Computed values

formula  case  method  remark  greatest depth of the Br (below the host's highest atom, negative above it) [Å]  closest approach of the projectile to any F atom [Å]  closest approach of the projectile to any H atom [Å]  closest approach of the projectile to any N atom [Å]  closest approach of the projectile to any Si atom [Å]  greatest recoil energy of any of the slab's Si atoms [eV]
rearranged a-Si3N4 + F + NH system  one impact of a neutral 25 eV Br atom, impinging normally, impact parameters 1.77 Å (H, 0.7 Å above the top) and 1.30 Å (N, at the top), slab 0 K  r2SCAN molecular dynamics  one trajectory, not a mean; a learned potential made the glass  0.84  2.71  1.99  1.86  1.77  5.03